Calculated properties

SrCaTi2O6 (Fm-3m) | DFT-PBE | heat of formation: -3.09 eV per atom
MnFeNi6 (P4/mmm, No. 123) | DFT-PBEsol | heat of formation: -0.09 eV per atom
TiMoCoAl (Pmmm, No. 47) | DFT-PBE | heat of formation: -0.26 eV per atom
alpha-PbO2-type tin dioxide | DFT-PBEsol | heat of formation: -1.76 eV per atom [measured: SnO2 (P42/mnm): formation enthalpy -577.6 kJ/mol, or -1.995 eV/atom (298 K)]
ZnAuCu (Imma, No. 74) | PET-MAD-S 1.6 (machine-learned potential) | heat of formation: 0.02 eV per atom
Na2Cu2MoO6 (C2, No. 5) | r²SCAN+rVV10 (remark: doubtful: it includes the strain energy of another functional's geometry) | heat of formation: -1.56 eV per atom
Na3LiS4 (P-3m1) | DFT-PBE (remark: doubtful: it includes the strain energy of another functional's geometry) | heat of formation: -0.84 eV per atom
AsGaS2Te (Imm2, No. 44) | DFT (LDA) (remark: doubtful: it includes the strain energy of another functional's geometry) | heat of formation: -0.18 eV per atom
Pb2SnTiO6 (P4mm, No. 99), initial space group Cm | DFT (LDA) | heat of formation: -2.16 eV per atom
TaNbGe4 (F222) | PET-MAD-S 1.6 (machine-learned potential) | heat of formation: -0.26 eV per atom
Bi2RuFeO6 (P4/mmm) | DFT-PBEsol | heat of formation: -0.99 eV per atom
In2NiAg2Cu7 (Pmm2) | MACE-MPA-0 (machine-learned potential) | heat of formation: 0.07 eV per atom